Computed values

Cd-doped wurtzite ZnO with Cd on 8.33% of cation sites, (0001) film, equibiaxial strain +1%, one SQS realization, cell contents Zn₄₄Cd₄O₄₈ / r²SCAN+rVV10 / average Bader charge of Zn 1.29 e / average Bader charge of Cd 1.22 e / average Bader charge of O -1.28 e
wurtzite Al0.67Sc0.33N with Zn on 2.08% of the cation sites and Si on 2.08% of the cation sites, stress-free, one quasi-random Al30Sc16SiZnN48 cell / r²SCAN+rVV10 / average Bader charge of Zn 1.06 e
Be-doped layered hexagonal ZnO (25% of cation sites, layers held flat), pinned to the wurtzite polymorph's (0001) surface mesh, biaxial in-plane strain of +3%, cation disorder from a single Zn₃₆Be₁₂O₄₈ SQS / r²SCAN+rVV10 / average Bader charge of Zn 1.31 e / average Bader charge of Be 1.76 e / average Bader charge of O -1.42 e